Calculated properties

At the PBEsol level, In1 Nb6 Sn1 (space group Pm-3) shows an enthalpy of formation of -0.12 eV/atom.
According to HSE06, Al2 Ir1 Ni3 Ru6 (space group P3m1) (remark: doubtful: it includes the strain energy of another functional's geometry) has an enthalpy of formation of 0.03 eV/atom.
At the SevenNet-0 (machine-learned potential) level, VZn3 (space group P63/mmc) shows a lowest zone-center optical phonon frequency (negative if imaginary) of 61.59 cm⁻¹.
According to revPBE0, C3 In5 N1 (space group P6₃mc) has a calculated bandgap energy of 0.35 eV.
At the r²SCAN level, antiperovskite Sc₃InN (space group Pm-3m) shows a reflectivity R(λ = 589 nm) of 45.06 %, a real part of the complex refractive index at 589 nm of 3.358, a real part of the complex refractive index at 193 nm of 1.165 and an optical extinction coefficient at a wavelength of 193 nm of 2.085.
According to r2SCAN-L, Cd1 Hg3 Mg4 S2 Se6 (space group Cm) (+2% axial strain in the [010] direction) has a calculated E_g^dir of 0.540 eV.
At the LAK level, TiAu4 (space group C2/m) (remark: doubtful: it includes the strain energy of another functional's geometry) shows an enthalpy of formation of -0.13 eV/atom.
According to PBEsol, La2NiO4 (space group I4/mmm) (+1% biaxial strain in the (001) plane) has a density of states N(E) averaged over approximately E_F ± 0.2 eV of 0.258 states/eV per atom, a spin polarisation near the Fermi level of -51.56 % and a largest single-site spin moment (m_max) of 0.410 Bohr magnetons. In the lab, unstrained La2NiO4 (phase not stated) shows an ordered moment of 1.68 μB (for Ni, neutron diffraction).
At the MACE-MPA-0 (machine-learned potential) level, Ru3Co3Pt2Ni2 (space group P4mm) shows an elastic modulus C44 of 139.6 GPa, a Poisson's ratio (Hill) of 0.295, a longitudinal wave speed c_L in a polycrystal of 5.514 km/s, an isotropic aggregate V_S of 2.974 km/s and a Debye temperature Θ_D from the average sound velocity of 422.3 K.
At the HSE06 level, Nb1 Rh6 Ta1 (space group P4/mmm) shows a density of states N(E) averaged over approximately E_F ± 0.2 eV of 0.343 states/eV per atom.
At the PBEsol level, KF2H (space group R-3m) shows an enthalpy of formation of -2.33 eV/atom. In the lab, KF2H (tetragonal, I4/mcm) shows a formation enthalpy of -920.1 kJ/mol (298 K).
At the r²SCAN level, Ca2 Ga4 Li3 Ni1 (space group P-4m2) shows a density of states N(E) averaged over approximately E_F ± 0.2 eV of 0.519 states/eV per atom.
According to rev-vdW-DF2, S1 Se2 Sn1 Te1 W1 (space group P3m1) has a density of 7.331 g/cm^3, a nearest-neighbor distance averaged over all atoms of 2.671 angstrom, an a-axis length of 3.550 angstrom, a unit-cell parameter c of 25.74 angstrom and a mean distance between the tin site and the 6 closest atoms of 2.673 angstrom.
According to PBEsol, Mg3Cd2ZnSe6 (space group P3m1) has an enthalpy of formation of -0.89 eV/atom.
At the r²SCAN level, Cl6 Cs2 Li1 Sc1 (space group Fm-3m) shows an enthalpy of formation of -2.38 eV/atom.
According to PET-OMat-S (machine-learned potential), Ag3 Nb1 Se2 Te2 (space group Fmm2) (remark: without LO-TO splitting) has a highest-frequency Γ mode without LO–TO splitting of 312 cm⁻¹.
At the r²SCAN level, Co1 Si2 Ti5 (space group P-4m2) shows a bulk modulus K of 150 GPa.
According to PBEsol, zircon-type LuVO₄ (space group I4₁/amd) (remark: doubtful) has a hole effective mass (harmonic mean over directions) of 6.739 m_0.
At the PBEsol level, Mo1 Pd1 (space group Pmma) ((100) biaxial strain, ε = +3%) shows a V/N of 15.3 Å^3/atom.
According to N12, Ga1 Y1 Zn1 (space group Imm2) has a V/N of 19.5 Å^3/atom.
At the MEAM (force field) level, Ni3 W1 (space group P6₃/mmc) ((11-20) biaxial strain, ε = +3.6%) shows a V/N of 12.3 Å^3/atom.
According to MACE-MPA-0 (machine-learned potential), Co1 Cu3 In4 (space group P4/mmm) (remark: doubtful: it relaxed to a cell whose proportions differ from the given one's by over 8%) has an enthalpy of formation of 0.13 eV/atom.
According to PBEsol, D019 WIr₃ (shear strain of +4.5% between the [11-20] and [1-100] directions) has a density of states N(E) averaged over approximately E_F ± 0.2 eV of 0.539 states/eV per atom, an E_strained − E_unstrained of 21.32 meV atom⁻¹ and a shear stress σ_s of 10.47 GPa.
At the PBEsol+U level, Cl5 Nb1 Rb2 Se1 (space group I4mm) (remark: doubtful) shows an effective mass of electrons of 2.01 m_0.
According to LAK, Ba2SiO4 (space group P21/m) (-3.6% biaxial strain in the (100) plane) has an effective mass of electrons of 0.47 m_0.
At the N12 level, C₁₆H₁₀ZnN₄O₂ (space group P-1) (remark: doubtful: it includes the strain energy of another functional's geometry) shows an enthalpy of formation of -0.15 eV/atom.
At the PET-OMat-S (machine-learned potential) level, La3 Mg4 Sr1 (space group I4₁/amd) shows an enthalpy of formation of -0.08 eV/atom.
At the PBEsol level, Hg1 O7 V2 Zn1 (space group C2) (C2 ordered phase, 100% dissimilar pairs) shows a median energy of optical transitions of 5.386 eV.
According to SevenNet-l3i5 (machine-learned potential), Hg1 Mg3 Te8 Zn4 (space group P3m1) has a V/N of 32.4 Å^3/atom.
At the rev-vdW-DF2 level, Pt3 S6 Se4 V2 (space group P3m1) (constrained to the Nb₂Pt₃S₆Se₄ lattice) shows a magnetization M of 0.15 μ_B/atom.
At the LDA level, an atomically thin sheet of Pb2 Se1 Te1 (remark: doubtful) shows an EA of 3.74 eV.
At the HSE03 level, Pd7 Sn3 (space group C2/m) ((001) biaxial strain, ε = +3%) shows a calculated bandgap energy of 0.00 eV.